DFT-PBEsol gives HfZrO4 (space group Pc) (-0.5% biaxial strain in the (001) plane) a direction-averaged hole mass mh (harmonic mean) of 1.962 mₑ, a strain-induced change in total energy of 0.938 meV per atom and a mean in-plane stress σ∥ (positive = tensile) of -2.390 GPa.

DFT (r2SCAN) gives YScO3 (space group P3m1) a direction-averaged hole mass mh (harmonic mean) of 0.951 mₑ.

TPSS gives cubic SrZrO3 (space group Pm-3m) (+3% biaxial strain in the (111) plane) a direction-averaged hole mass mh (harmonic mean) of 1.329 mₑ.

DFT-PBEsol gives the cadmium manganese telluride CdMnTe2 (space group Cm) (+1.5% biaxial strain in the (001) plane) (remark: doubtful) a direction-averaged hole mass mh (harmonic mean) of 0.371 mₑ.